HSE06 run on ordered K1.5Na0.5SeO3 (space group P-3m1) finished: theoretical smallest direct gap = 5.76 eV, theoretical band gap including spin-orbit coupling = 5.55 eV
r2SCAN run on K2 Li1 Nb1 O4 (space group P21/c) finished: me* at 18° from [101] = 0.59 m_e, electron mass parallel to the b-axis = 0.60 m_e, me* at 17° from [10−1] = 0.65 m_e
r2SCAN run on SrPdZn2 (space group R3m) finished: ε1 at 633 nm = -9.9, ε2 at 633 nm = 5.4
r2SCAN run on Hf1 Pt2 Zn3 (space group P6/mmm) finished: C11 = 268 GPa, C12 = 136 GPa, C13 = 107 GPa, C33 = 309 GPa, C44 = 53.3 GPa